Calculated properties

A nearest-neighbor H_i–Al_Ge pair in hexagonal germania (q = 0, point group C1) was studied in RPBE at r2SCAN's lattice, where its bond length r(H–O) in the defect centre equals 0.989 angstrom, its H···O distance from the defect H atom to the nearest acceptor it points toward equals 2.087 angstrom and its mean separation of the defect's aluminum atom from 3 neighbouring oxygen atoms equals 1.735 angstrom.